Calculated properties

Fe8Ga (space group I4/mmm, no. 139) | PBEsol | magnetic moment 1.78 Bohr magnetons per atom
CrO2V (space group R-3m, no. 166) | r2SCAN (remark: not the ground state; doubtful: it relaxed to a cell whose proportions differ from the given one's by over 8%) | magnetic moment 1.48 Bohr magnetons per atom
CrF6Sr (space group R-3m, no. 166) | PBEsol | magnetic moment 0.25 Bohr magnetons per atom
Ba2CuMoN (space group P4/mmm, no. 123) | PBEsol+SOC | magnetic moment 0.29 Bohr magnetons per atom
AgTi (space group Pmma, no. 51) | rMS-RPBEl | magnetic moment 0.66 Bohr magnetons per atom
LiNiSiY (space group F-43m, no. 216), lattice fixed to that of LiYPdSi | AM05 | magnetic moment 0.00 Bohr magnetons per atom
CuAu-I-type MnPd, -2.25% strain along the [110] axis, no transverse cell relaxation | TM | magnetic moment 0.00 Bohr magnetons per atom
MnTe4Ti (space group P-3m1, no. 164), under an applied pressure of 1.5 GPa | rev-vdW-DF2 | magnetic moment 0.45 Bohr magnetons per atom